Relaxed structures from a DFT study of BN (P63mc); wurtzite structure, in tension along [10-10]

They can include metastable forms, forms that only their symmetry keeps from distorting, and reference structures, such as a clean host or a free molecule. Many lattices were held, and may come from another functional.

The crystal (BN), relaxed in r2SCAN with its tensile strain held at 1% and its other strains free:
{"group": "Cmc2_1", "cell": {"a": 2.541, "b": 4.45, "c": 4.207}, "sites": [["B", "4a", 0, 0.3332, 0.9988], ["N", "4a", 0, 0.3338, 0.6242]]}

The crystal (BN), relaxed in r2SCAN with its tensile strain held at 2.5% and its other strains free:
{"group": "Cmc2_1", "cell": {"a": 2.537, "b": 4.516, "c": 4.204}, "sites": [["B", "4a", 0, 0.3328, 0.9988], ["N", "4a", 0, 0.3343, 0.6242]]}

The crystal (BN), relaxed in r2SCAN with its tensile strain held at 5% and its other strains free:
{"group": "Cmc2_1", "cell": {"a": 2.531, "b": 4.627, "c": 4.198}, "sites": [["B", "4a", 0, 0.3316, 0.9986], ["N", "4a", 0, 0.3346, 0.6244]]}

The crystal (BN), relaxed in r2SCAN with its tensile strain held at 7.5% and its other strains free:
{"group": "Cmc2_1", "cell": {"a": 2.527, "b": 4.737, "c": 4.193}, "sites": [["B", "4a", 0, 0.3298, 0.9983], ["N", "4a", 0, 0.3343, 0.6247]]}

The crystal (BN), relaxed in r2SCAN with its tensile strain held at 10% and its other strains free:
{"group": "Cmc2_1", "cell": {"a": 2.522, "b": 4.847, "c": 4.189}, "sites": [["B", "4a", 0, 0.3262, 0.9976], ["N", "4a", 0, 0.3326, 0.6254]]}

The crystal (BN), relaxed in r2SCAN with its tensile strain held at 12.5% and its other strains free:
{"group": "Cmc2_1", "cell": {"a": 2.517, "b": 4.957, "c": 4.191}, "sites": [["B", "4a", 0, 0.3176, 0.9957], ["N", "4a", 0, 0.327, 0.6273]]}

The crystal (BN), relaxed in r2SCAN with its tensile strain held at 8.75% and its other strains free:
{"group": "Cmc2_1", "cell": {"a": 2.524, "b": 4.792, "c": 4.191}, "sites": [["B", "4a", 0, 0.3278, 0.9979], ["N", "4a", 0, 0.3333, 0.6251]]}

The crystal (BN), relaxed in r2SCAN with its tensile strain held at 11.87% and its other strains free:
{"group": "Cmc2_1", "cell": {"a": 2.518, "b": 4.929, "c": 4.189}, "sites": [["B", "4a", 0, 0.321, 0.9965], ["N", "4a", 0, 0.3293, 0.6265]]}

The crystal (BN), relaxed in r2SCAN with its tensile strain held at 11.25% and its other strains free:
{"group": "Cmc2_1", "cell": {"a": 2.519, "b": 4.902, "c": 4.189}, "sites": [["B", "4a", 0, 0.3226, 0.9968], ["N", "4a", 0, 0.3304, 0.6262]]}

The crystal (BN), relaxed in PBEsol with its tensile strain held at 1% and its other strains free:
{"group": "Cmc2_1", "cell": {"a": 2.538, "b": 4.446, "c": 4.202}, "sites": [["B", "4a", 0, 0.3333, 0.9988], ["N", "4a", 0, 0.3338, 0.6242]]}

The crystal (BN), relaxed in PBEsol with its tensile strain held at 2.5% and its other strains free:
{"group": "Cmc2_1", "cell": {"a": 2.534, "b": 4.512, "c": 4.199}, "sites": [["B", "4a", 0, 0.3331, 0.9989], ["N", "4a", 0, 0.3344, 0.6241]]}

The crystal (BN), relaxed in PBEsol with its tensile strain held at 5% and its other strains free:
{"group": "Cmc2_1", "cell": {"a": 2.527, "b": 4.622, "c": 4.193}, "sites": [["B", "4a", 0, 0.3323, 0.9989], ["N", "4a", 0, 0.3351, 0.6241]]}

The crystal (BN), relaxed in PBEsol with its tensile strain held at 7.5% and its other strains free:
{"group": "Cmc2_1", "cell": {"a": 2.523, "b": 4.732, "c": 4.188}, "sites": [["B", "4a", 0, 0.331, 0.9987], ["N", "4a", 0, 0.3351, 0.6243]]}

The crystal (BN), relaxed in PBEsol with its tensile strain held at 10% and its other strains free:
{"group": "Cmc2_1", "cell": {"a": 2.519, "b": 4.842, "c": 4.183}, "sites": [["B", "4a", 0, 0.3285, 0.9983], ["N", "4a", 0, 0.3341, 0.6247]]}

The crystal (BN), relaxed in PBEsol with its tensile strain held at 13.75% and its other strains free:
{"group": "Cmc2_1", "cell": {"a": 2.513, "b": 5.007, "c": 4.184}, "sites": [["B", "4a", 0, 0.3196, 0.9965], ["N", "4a", 0, 0.3285, 0.6265]]}

The crystal (BN), relaxed in PBEsol with its tensile strain held at 12.5% and its other strains free:
{"group": "Cmc2_1", "cell": {"a": 2.515, "b": 4.952, "c": 4.182}, "sites": [["B", "4a", 0, 0.3235, 0.9973], ["N", "4a", 0, 0.3311, 0.6257]]}

The crystal (BN), relaxed in PBEsol with its tensile strain held at 12.81% and its other strains free:
{"group": "Cmc2_1", "cell": {"a": 2.514, "b": 4.966, "c": 4.182}, "sites": [["B", "4a", 0, 0.3227, 0.9972], ["N", "4a", 0, 0.3306, 0.6258]]}

The crystal (BN), relaxed in PBEsol with its tensile strain held at 13.13% and its other strains free:
{"group": "Cmc2_1", "cell": {"a": 2.514, "b": 4.98, "c": 4.182}, "sites": [["B", "4a", 0, 0.3219, 0.997], ["N", "4a", 0, 0.33, 0.626]]}

The crystal (BN), relaxed in RPBE with its tensile strain held at 1% and its other strains free:
{"group": "Cmc2_1", "cell": {"a": 2.564, "b": 4.492, "c": 4.243}, "sites": [["B", "4a", 0, 0.3332, 0.9989], ["N", "4a", 0, 0.3338, 0.6241]]}

The crystal (BN), relaxed in RPBE with its tensile strain held at 2.5% and its other strains free:
{"group": "Cmc2_1", "cell": {"a": 2.561, "b": 4.559, "c": 4.24}, "sites": [["B", "4a", 0, 0.3328, 0.9989], ["N", "4a", 0, 0.3343, 0.6241]]}

The crystal (BN), relaxed in RPBE with its tensile strain held at 5% and its other strains free:
{"group": "Cmc2_1", "cell": {"a": 2.555, "b": 4.67, "c": 4.235}, "sites": [["B", "4a", 0, 0.3318, 0.9988], ["N", "4a", 0, 0.3348, 0.6242]]}

The crystal (BN), relaxed in RPBE with its tensile strain held at 7.5% and its other strains free:
{"group": "Cmc2_1", "cell": {"a": 2.551, "b": 4.781, "c": 4.229}, "sites": [["B", "4a", 0, 0.33, 0.9985], ["N", "4a", 0, 0.3345, 0.6245]]}

The crystal (BN), relaxed in RPBE with its tensile strain held at 10% and its other strains free:
{"group": "Cmc2_1", "cell": {"a": 2.546, "b": 4.892, "c": 4.226}, "sites": [["B", "4a", 0, 0.3267, 0.9979], ["N", "4a", 0, 0.3329, 0.6251]]}

The crystal (BN), relaxed in RPBE with its tensile strain held at 12.5% and its other strains free:
{"group": "Cmc2_1", "cell": {"a": 2.541, "b": 5.003, "c": 4.228}, "sites": [["B", "4a", 0, 0.3189, 0.9961], ["N", "4a", 0, 0.3279, 0.6269]]}

The crystal (BN), relaxed in RPBE with its tensile strain held at 8.75% and its other strains free:
{"group": "Cmc2_1", "cell": {"a": 2.548, "b": 4.836, "c": 4.228}, "sites": [["B", "4a", 0, 0.3282, 0.9981], ["N", "4a", 0, 0.3336, 0.6249]]}

The crystal (BN), relaxed in RPBE with its tensile strain held at 10.85% and its other strains free:
{"group": "Cmc2_1", "cell": {"a": 2.544, "b": 4.93, "c": 4.226}, "sites": [["B", "4a", 0, 0.3242, 0.9973], ["N", "4a", 0, 0.3314, 0.6257]]}

The crystal (BN), relaxed in RPBE with its tensile strain held at 12.08% and its other strains free:
{"group": "Cmc2_1", "cell": {"a": 2.542, "b": 4.985, "c": 4.227}, "sites": [["B", "4a", 0, 0.3209, 0.9966], ["N", "4a", 0, 0.3293, 0.6264]]}

The crystal (BN), relaxed in RPBE with its tensile strain held at 11.67% and its other strains free:
{"group": "Cmc2_1", "cell": {"a": 2.543, "b": 4.966, "c": 4.226}, "sites": [["B", "4a", 0, 0.3222, 0.9969], ["N", "4a", 0, 0.3302, 0.6261]]}
